{"formula": "Mg2NiAg", "sg": "Fm-3m", "xc": "r2SCAN", "remark": "without LO-TO splitting", "highest-frequency Γ mode without LO–TO splitting [cm-1]": 284}
{"formula": "cubic TiPtNiAl intermetallic", "sg": "F-43m", "xc": "PET-OMat-S (machine-learned potential)", "remark": "without LO-TO splitting", "highest-frequency Γ mode without LO–TO splitting [cm-1]": 287}
{"formula": "Sr4Cd4SiGe3", "sg": "I4mm", "xc": "SevenNet-0 (machine-learned potential)", "remark": "without LO-TO splitting", "highest-frequency Γ mode without LO–TO splitting [cm-1]": 187}
{"formula": "TaWSSe3", "sg": "P3m1", "xc": "optB88-vdW", "remark": "without LO-TO splitting", "highest-frequency Γ mode without LO–TO splitting [cm-1]": 360}
{"formula": "rhombohedral radium gallium bromide (RaGa2Br6)", "sg": "R3", "xc": "HSE06+D3(BJ)", "remark": "without LO-TO splitting", "highest-frequency Γ mode without LO–TO splitting [cm-1]": 309}
{"formula": "anti-rutile dititanium nitride", "case": "-2% isotropic strain within the (110) plane", "xc": "r2SCAN", "remark": "without LO-TO splitting", "highest-frequency Γ mode without LO–TO splitting [cm-1]": 695}
{"formula": "tetragonal Rh5Zn intermetallic", "sg": "P4/mmm", "case": "ε_biax = +2.4% in the (001) plane, all other strains zero", "xc": "HSE06", "remark": "without LO-TO splitting", "highest-frequency Γ mode without LO–TO splitting [cm-1]": 214}
{"formula": "orthorhombic AgBaS2ScSe", "sg": "Cmcm", "case": "at a pressure of 3 GPa", "xc": "r2SCAN", "remark": "without LO-TO splitting", "highest-frequency Γ mode without LO–TO splitting [cm-1]": 318}